- tolbachite (CuCl2) [C2/m]: r²SCAN+U+rVV10 magnetic moment 0.00 μB per atom
- MgTiPd2Ga2 [P-3m1]: r2SCAN titanium 3d density of states at the Fermi energy per eV per titanium atom 1.80, palladium 4d density of states at the Fermi energy per eV per palladium atom 0.30, gallium 4s density of states at the Fermi energy per eV per gallium atom 0.031, gallium 4p density of states at the Fermi energy per eV per gallium atom 0.44
- ZrAgGaAl [Pmmm]: r2SCAN ħω_p 4.83 eV, rms Fermi velocity ⟨v_F²⟩^(1/2) 6.86 ×10⁵ m/s, electrical resistivity times electron MFP 15.6 ×10⁻¹⁶ Ω m², smallest principal plasma frequency 4.26 eV, plasma frequency along the direction where it is highest 5.59 eV, ρ0λ along the best axis 11.2 ×10⁻¹⁶ Ω m²
- Cu2Mg(PO4)2 [P1]: r²SCAN shifted to the HSE06 gap principal index of refraction at λ = 589 nm with vibration direction 35° from c 1.72, refractive index at 589 nm in a direction 19° from the b axis 1.75, refractive index at 589 nm in a direction 46° from the a axis 1.86
- Mg2Sn3O8 [C2/m]: r2SCAN elastic tensor component C46 -10.8 GPa
- C3H8ON2 [P21212]: r²SCAN+rVV10 principal EFG component Vzz at the O site -12.0 ×10²¹ V/m², ηQ(O) 0.93, O quadrupolar coupling constant CQ (absolute value) 7.46 MHz, highest pure quadrupole resonance frequency of oxygen 1.99 MHz, principal EFG component Vzz at the N site -9.54 ×10²¹ V/m², ηQ(N) 0.29
- C9H7NO [P21/c]: r²SCAN+rVV10 shortest H–O bond length 1.00 Å, shortest C–H bond length 1.08 Å, shortest C–N bond length 1.16 Å, nearest-neighbour spacing d(C–C) 1.36 Å
- Ag2BiV3S6 [P-62m]: r2SCAN bulk resistivity times mean free path along the axis where the product is largest 95.7 ×10⁻¹⁶ Ω m²